Simulation summary

## beta-silicon nitride, P_{Si} center, charge 0, spin 1/2, about C1 symmetry
DFT-HSE06 results
remark: this charge is never the stable one
net spin on all the N atoms: 0.37 electrons
net spin on all the P atoms: 0.38 electrons
net spin on all the Si atoms: 0.25 electrons